Task: estimate the RPBE result for CoNi₂Si₆ (space group No. 71) ((001)-plane biaxial strain: +1.5%).
Answer: Fermi-level density of states 0.155 states/eV per atom

Task: estimate the PBE+D3(BJ) result for Ba₂CuTe₃ (space group No. 174) (under an applied pressure of 2 GPa) (remark: doubtful).
Answer: Fermi-level density of states 1.357 states/eV per atom

Q: What does r²SCAN give for CSi₃ (space group No. 115)?
A: The Fermi-level density of states is 0.064 states/eV per atom.

Task: estimate the GGA-PBEsol result for WC-type vanadium(III) nitride.
Answer: Fermi-level density of states 0.137 states/eV per atom

Task: estimate the rSCAN result for ε-elemental manganese (remark: doubtful).
Answer: Fermi-level density of states 1.169 states/eV per atom and Fermi velocity averaged over the Fermi surface 3.106 10⁵ m/s

Q: What does r2SCAN+SOC give for TaZn₂ (space group No. 227) ([111] axis strained by +1%, remaining dimensions unchanged)?
A: The Fermi-level density of states is 0.393 states/eV per atom, the energy relative to the unstrained structure is 1.393 meV per atom and the axial stress under uniaxial loading (tensile positive) is 2.974 GPa.

Task: estimate the GGA-PBEsol result for Ti3NiSi4 (space group Pm).
Answer: Fermi-level density of states 0.484 states/eV per atom

Task: estimate the GGA-PBEsol result for ZrVC2 (space group P4/mmm) (+3% biaxial strain in the (001) plane).
Answer: Fermi-level density of states 0.487 states/eV per atom, Fermi velocity averaged over the Fermi surface 3.967 10⁵ m/s, energy relative to the unstrained structure 32.58 meV per atom and ⟨σ_∥⟩ (tension positive) 15.41 GPa